Computed values

| crystal | symmetry | functional | remark | E<sub>mix</sub> (ref. MgCN<sub>2</sub> and CdCN<sub>2</sub>, both R-3m) [meV atom⁻¹] |
|---|---|---|---|---|
| Mg2CdC3N6 | C2/m | PBE0 | doubtful: it includes the strain energy of another functional's geometry | 5.241 |